At the HSE06 ΔSCF on r2SCAN+rVV10 geometries level, a surface Hf atom (bonded to 6 O, and to F of the adsorbate; 1.6 Å below the adsorbate-free surface's top heavy atom; one of 3 alike) beside the adsorbed product of the step WF5* → WF4* + F* (earlier: WF6 dissociates at its bond to F) on bare monoclinic HfO2(-111) (coverage 0.76 per nm²) (remark: its lab check passed, but had no case like this; its calibration, in a metal, may not carry over; the product may have lower forms; less sure for a transition metal in a compound) shows a core-level Hf 4f7/2 binding energy (from the vacuum level of the adsorbate-free surface, calibrated to one measured line) of 21.78 eV.

At the r2SCAN+rVV10 level, a 6-atom Sn cluster on α-cristobalite SiO2(101) with 2.4 OSiMe3 and 2.4 OH per nm² (lowest heaped or upright form) (remark: may include a change of the surface itself) shows a shortest Sn-Sn distance within the cluster of 2.86 Å, a shortest distance to a surface H atom of 3.13 Å, a net Bader charge on the cluster of 0.10 e, a net Hirshfeld spin moment on the cluster of 0.0 μB and an adhesion energy against the free cluster frozen in this shape (positive if bound) of 0.49 eV.